Crystal	Symmetry	System	experiment	Method	Remark	Result
Co2PtAl3	-	(110) thin film, about 8 Å thick (on the ordered crystal's own axes)	-	HISS	-	calculated E_gap 0.00 eV
Ir3Ni	P4/mmm	neutral point defect Ni_Ir (next to 12 Ir), 32-atom cell	-	r²SCAN+SOC	-	average DOS within approximately ±0.4 eV of the Fermi level 1.106 states/eV per atom
Zn2Mo3O8	P63mc	point defect Mn_Zn (6-fold site), 1 in 4	undoped Zn2Mo3O8 (P63mc): band gap 1.9 eV	hybrid DFT (HSE06)	doubtful: this method may have relaxed the cell to another structure than the given one	calculated largest energy gap near the Fermi level 1.640 eV; calculated HOMO-LUMO gap 1.640 eV
In3Ga2Te5	C2/m	-	-	DFT (LDA)	-	average DOS within approximately ±0.4 eV of the Fermi level 0.422 states/eV per atom
Hf2ZnSi	P21/m	(100) surface, 9.9 Å film	-	DFT-PBEsol	-	work function φ 4.43 eV
Pd8Au2Te	C2/m	(100) surface, 13.7 Å film	-	DFT-PBEsol	-	average DOS within approximately ±0.2 eV of the Fermi level 0.882 states/eV per atom
ScGaAlP3	C222	-	-	TASK	doubtful	reciprocal of the direction-averaged inverse hole effective mass 0.814 m₀
CrPS3Te	C2/m	isolated sheet, 1 layer	-	DFT (r2SCAN)	doubtful: it includes the strain energy of another functional's geometry	E_form -0.49 eV/atom
SrPt3P	C2/m	Ba substituting for Sr, 1 in 6	-	rev-vdW-DF2	-	average DOS within approximately ±0.4 eV of the Fermi level 0.392 states/eV per atom
Y4ZnC2Bi	P-6m2	(11-20) surface, 7.2 Å film	-	MACE-MPA-0 (machine-learned potential)	-	surface formation energy 0.87 J/m²
NbMo5CN5	Pm	-	-	MS-B86bl	-	average DOS within approximately ±0.4 eV of the Fermi level 0.430 states/eV per atom
Ti3Ga	Pm-3m	(111) surface, 13.7 Å film	-	hybrid DFT (HSE06)	-	work function φ 4.29 eV
Ag2CuSnS4	I-4	neutral Sn interstitial, 32-atom cell, from the pure elements	-	MACE-MPA-0 (machine-learned potential)	-	ΔEf 0.14 eV
Hf3Co3Ga	Cmcm	Sn substituting for Ga, 1 in 6	-	BEEF-vdW	doubtful: it includes the strain energy of another functional's geometry	ΔE_sub 0.80 eV
TbZn3	Pnma	(001) surface, 4.9 Å film	-	EV93	-	magnetic moment 1.53 Bohr magnetons per atom
CsKAgSb	P21/m	Ge substituting for Sb, 1 in 8	-	hybrid DFT (HSE06)	-	calculated largest energy gap near the Fermi level 0.949 eV; calculated HOMO-LUMO gap 0.949 eV; total magnetic moment per cell 1 Bohr magnetons; maximum local spin moment 0.266 Bohr magnetons
SrLa2Sn2	P4/mbm	-	-	r²SCAN+SOC	-	cell volume per atom 34.6 Å3/atom
InSiTe3	P-31m	point defect Cu_In, 1 in 6	-	DFT (LDA)	doubtful: it includes the strain energy of another functional's geometry	ΔE_sub 1.54 eV
Sb4Se4TeS	C2/m	-	-	BEEF-vdW	-	bulk modulus B0 16 GPa
RbKCd2As2	P4mm	-	-	DFT (r2SCAN)	-	calculated largest energy gap near the Fermi level 0.581 eV; calculated HOMO-LUMO gap 0.581 eV
Ag5Al2	I4/mmm	(110) surface, 6.5 Å film	-	DFT (LDA)	doubtful: it includes the strain energy of another functional's geometry	surface formation energy 1.33 J/m²
Cr2CuN	Pmmn	-	-	DFT (r2SCAN)	doubtful: it includes the strain energy of another functional's geometry	E_form 0.01 eV/atom
Sr4CaTe5	I4/mmm	(110) surface, 9.8 Å film	-	r²SCAN+D4	-	calculated minimum direct energy gap 2.304 eV
Ti2FePtSb2	I-42d	(110) surface, 8.5 Å film	-	LDA+U	doubtful: it includes the strain energy of another functional's geometry	surface formation energy 1.84 J/m²
Sc5PS4	Immm	neutral point defect S_i, 30-atom cell	-	DFT (LDA)	-	average DOS within approximately ±0.4 eV of the Fermi level 0.449 states/eV per atom
YScN2	P-3m1	neutral point defect Vac_Y (site 1 of 2), 48-atom cell	-	DFT (r2SCAN)	doubtful: the moment doesn't fit the electron count, so bands are partly filled on this k-mesh	total magnetic moment per cell 2.625 Bohr magnetons; maximum local spin moment 0.347 Bohr magnetons
MgTi2Pd4Zn	R-3m	neutral point defect Pd_Mg, 32-atom cell	-	DFT (r2SCAN)	-	average DOS within approximately ±0.4 eV of the Fermi level 0.789 states/eV per atom
In6P2As3Sb	P1	-	-	DFT (r2SCAN)	-	lattice parameter a 4.324 Å; unit cell dimension b 7.498 Å; unit-cell edge length c 11.45 Å
ScHfTi2Sb2	I4mm	(100) surface, 5.9 Å film	-	DFT-PBEsol	-	work function φ 3.87 eV
VPd3	Pm-3m	-	-	hybrid DFT (HSE06)	not the ground state	average DOS within approximately ±0.4 eV of the Fermi level 0.778 states/eV per atom; spin polarization near EF 32.55 %; maximum local spin moment 2.197 Bohr magnetons
TiAg2	P6/mmm	-	-	DFT (LDA)	-	average DOS within approximately ±0.4 eV of the Fermi level 0.826 states/eV per atom
BaRh4Sn6	I-42m	(001) surface, 4.8 Å film	-	vdW-DF3-opt2	-	work function φ 4.69 eV